[r²SCAN] Sr3Zn8Ga3 (P-1, #2), neutral zinc vacancy (6-fold site), calculated in a cell of 28 atoms: DOS near E_F (about ±0.4 eV) = 0.405 states/eV per atom
[r²SCAN] TiNiSi (P-62m, #189), neutral silicon vacancy (next to 6 Ni and 3 Ti), calculated in a cell of 27 atoms (remark: doubtful: the average over energy may be far from the value at the Fermi level itself, and can even change the other way): DOS near E_F (about ±0.4 eV) = 0.632 states/eV per atom
[HSE06+D3(BJ)] TaSnS2Se2 (P-3m1, #164), neutral tin on the tantalum site, calculated in a cell of 24 atoms: DOS near E_F (about ±0.4 eV) = 0.201 states/eV per atom
[v2-sregTM] AuSb (Fm-3m), neutral Sb vacancy, 32-atom cell: DOS near E_F (about ±0.4 eV) = 0.491 states/eV per atom
[HSE06] CaPt7Sb2P2 (I4/mmm, #139), neutral antimony vacancy, calculated in a cell of 24 atoms (remark: doubtful: the average over energy may be far from the value at the Fermi level itself, and can even change the other way): DOS near E_F (about ±0.4 eV) = 0.299 states/eV per atom
[OFR2] MgCu2In (P6_3/mmc, #194), neutral magnesium on the copper site, calculated in a cell of 32 atoms: DOS near E_F (about ±0.4 eV) = 0.281 states/eV per atom
[r2SCAN+rVV10] ordered PtSe1.6Te0.4 (P-3m1, #164), neutral selenium on the platinum site (site 2 of 3), calculated in a cell of 45 atoms: DOS near E_F (about ±0.4 eV) = 0.276 states/eV per atom
[mBEEF] CaFe2SiP (I4mm, #107): DOS near E_F (about ±0.4 eV) = 0.692 states/eV per atom
[GGA-PBEsol] MnNi6Sb (P-6m2, #187) (remark: not the ground state): DOS near E_F (about ±0.4 eV) = 1.109 states/eV per atom, spin polarisation near the Fermi level = 6.92 %, maximum spin magnetic moment on a single atom = 3.367 μ_B
[GGA-PBEsol] Ta6Nb (R-3, #148), neutral niobium vacancy, calculated in a cell of 35 atoms: DOS near E_F (about ±0.4 eV) = 1.291 states/eV per atom
[r²SCAN] D019 Ni3In, substitutional bismuth impurity at the nickel site, substitution level 1/18 (remark: doubtful: the average over energy may be far from the value at the Fermi level itself, and can even change the other way): DOS near E_F (about ±0.4 eV) = 0.891 states/eV per atom
[rMS-RPBEl] Cu3Sn (P63/mmc): DOS near E_F (about ±0.4 eV) = 0.263 states/eV per atom
[LDA] SrPdSb (I4_1md, #109), neutral antimony vacancy, calculated in a cell of 30 atoms: DOS near E_F (about ±0.4 eV) = 0.472 states/eV per atom
[OFR2] ScPd14Zn (P4/mmm, #123), neutral palladium vacancy (site 4 of 5), calculated in a cell of 32 atoms: DOS near E_F (about ±0.4 eV) = 1.083 states/eV per atom
[LDA] D019 Ti3In, substitutional arsenic impurity at the indium site, 25% As doping: DOS near E_F (about ±0.4 eV) = 1.211 states/eV per atom
[MS-PBEl] ZnWSe4 (Pnc2, #30): DOS near E_F (about ±0.4 eV) = 0.392 states/eV per atom
[HSE06] Ti2Sn (P6_3/mmc, #194), substitutional palladium impurity at the tin site, 16.7% Pd doping: DOS near E_F (about ±0.4 eV) = 0.653 states/eV per atom
[r²SCAN] Mg3RhPt2 (P-3m1, #164), substitutional calcium impurity at the magnesium site (next to 4 Pt and 4 Rh), substitution level 1/24: DOS near E_F (about ±0.4 eV) = 0.237 states/eV per atom
[HSE06+D3(BJ)] RbO8 (P4/mmm, #123), neutral rubidium vacancy, calculated in a cell of 36 atoms: DOS near E_F (about ±0.4 eV) = 0.271 states/eV per atom
[r²SCAN] LaCu10In (Pmmm, #47), neutral copper vacancy (site 1 of 5), calculated in a cell of 24 atoms: DOS near E_F (about ±0.4 eV) = 0.397 states/eV per atom
[HSE06] Ru2Al3 (I4/mmm, #139), substitutional cobalt impurity at the aluminum site (next to 6 Al and 8 Ru), substitution level 1/15: DOS near E_F (about ±0.4 eV) = 0.215 states/eV per atom, spin polarisation near the Fermi level = -1.93 %, total magnetization of the cell = 2.256 μ_B, maximum spin magnetic moment on a single atom = 2.407 μ_B
[LDA] Y10CdAg (I4/mmm, #139): DOS near E_F (about ±0.4 eV) = 1.308 states/eV per atom, E_mix (ref. Y5Ag and Y5Cd, both P4/mmm) = 2.070 meV per atom
[SOGGA] Ta4Pd (P-1, #2): DOS near E_F (about ±0.4 eV) = 0.848 states/eV per atom
[r²SCAN] NiAg2Al4 (I4mm), neutral Al vacancy (next to 4 Ni), 35-atom cell: DOS near E_F (about ±0.4 eV) = 0.380 states/eV per atom
[GGA-PBEsol] ordered W1.5Mo1.5Al (Pmm2, #25), substitutional indium impurity at the aluminum site (site 1 of 2), substitution level 1/8: DOS near E_F (about ±0.4 eV) = 0.419 states/eV per atom
[r2SCAN+D3(BJ)-ATM] Ca3LaTi4O12 (Pm, #6): DOS near E_F (about ±0.4 eV) = 0.211 states/eV per atom
[GGA-PBEsol] Fe7Pt6Pd (P4/mmm): DOS near E_F (about ±0.4 eV) = 0.768 states/eV per atom, spin polarisation near the Fermi level = -34.18 %, arithmetic mean of the Voigt and Reuss shear moduli = 107.3 GPa, polycrystalline Young's modulus (Hill) = 277.7 GPa, elastic tensor component C11 = 418.8 GPa, elastic tensor component C12 = 86.82 GPa
[LDA] Ta8RuAlC6 (P-6m2): DOS near E_F (about ±0.4 eV) = 0.346 states/eV per atom
[HISS] GdCo2Si2 (I4/mmm, #139): DOS near E_F (about ±0.4 eV) = 0.212 states/eV per atom, maximum spin magnetic moment on a single atom = 7.136 μ_B
[optB88-vdW] MnCoAl12 (Amm2, #38), neutral aluminum vacancy (next to 10 Al and 1 Co), calculated in a cell of 28 atoms: DOS near E_F (about ±0.4 eV) = 0.309 states/eV per atom
[HSE06] In2AlSb3 (P1, #1), substitutional zinc impurity at the aluminum site, substitution level 1/6: DOS near E_F (about ±0.4 eV) = 0.341 states/eV per atom
[r²SCAN] Pd9Al2Bi (P4/mmm), Sn substituting for Bi, 1 in 4: DOS near E_F (about ±0.4 eV) = 0.499 states/eV per atom